First-principles data

With DFT-PBEsol, we obtain for $\mathrm{N_{O}}$ in CeRuPO (P4/nmm, no. 129) (25% N doping) a maximum local spin moment of 0.298 Bohr magnetons, a DOS within ~0.4 eV of E$_F$ of 1.053 states/eV per atom and a spin polarization near the Fermi level of 25.27 %.
Calculations on CaAg (Cmcm) with PW91 yield a DOS within ~0.2 eV of E$_F$ of 0.581 states/eV per atom and a mean Fermi velocity ⟨v$_F$⟩ of 5.326 10⁵ m/s.
Calculations on a neutral Mg-on-Zn antisite in MgCdZnO3 (Cm) (under +1% of biaxial strain in the (11-20) plane, 24-atom cell, from the pure elements) with PET-OMat-S (machine-learned potential) yield a formation energy E$_f$ of -2.78 eV.
Calculations on the (11-20) surface of Pb4S3Se (R-3m) (6.3 Å film) with DFT-PBE yield a work function φ of 4.15 eV.